DFT results

## Lu5OSn3 (space group P6_3/mcm, No. 193)
r²SCAN results
L* (CIELAB colour): 73
CIELAB a* (+ red, − green): -1
CIELAB b*: -1
chroma in the CIE L*a*b* colour space: 1

## Al2IrY (space group Cmcm, No. 63)
r²SCAN results
stiffness coefficient c44: 56.3 GPa
stiffness coefficient c55: 90.3 GPa
stiffness coefficient c66: 31.4 GPa

## BaFeGaAl2 (space group P4/mmm)
r²SCAN results
ΔH_f: -0.2 eV/atom

## CoNi3 (space group Pmmn, No. 59)
r²SCAN results
G: 85.9 GPa
Young's modulus: 228 GPa
Poisson's ratio ν: 0.33
ρ: 9.23 g/cm^3
bulk modulus of elasticity: 222 GPa
universal anisotropy index A^U: 0.39

## InSn4As5 (space group R3m)
r2SCAN+rVV10 results
ab-plane effective electron mass: 0.11 mₑ
m_e*[001]: 0.22 mₑ

## Co2CrRh (space group I-4m2, No. 119)
r²SCAN results
absorption cross section per unit volume of a small sphere in water from 400 to 700 nm: 9.5 μm²/μm³
absorption cross section per unit volume of a small sphere in water from 700 to 1350 nm: 3.4 μm²/μm³

## C15H12N6O3Zn (space group P-1)
r2SCAN+rVV10 results
hole DOS effective mass: 5.2 mₑ
valence-band effective DOS at 300 K: 3e+20 cm^-3
energy spacing of the two uppermost valence bands: 0.09 eV

## Ag2MoCl6 (space group P-1)
r2SCAN+U+rVV10 results
average volume per atom: 23 Å³ per atom

## GaLaScZn (space group F-43m, No. 216)
r²SCAN results
DOS(E_F): 0.76 per eV per atom

## AuInSe2 (space group P-1, No. 2)
r²SCAN results
non-SOC r2SCAN band gap: 1.17 eV

## Co2GeO3 (space group P-1, No. 2)
r2SCAN+U results
EFG tensor eigenvalue V_zz for Ge: -18.2 ×10²¹ V/m²
EFG asymmetry parameter η at the Ge site: 0.42
absolute value of eQV_zz/h at the germanium nucleus: 86.1 MHz
highest Ge NQR frequency: 14.1 MHz

## Al6Ir5Pd (space group Cmmm, No. 65)
r²SCAN results
distance between the nearest iridium and aluminum atoms: 2.59 angstrom
distance between the nearest palladium and aluminum atoms: 2.60 angstrom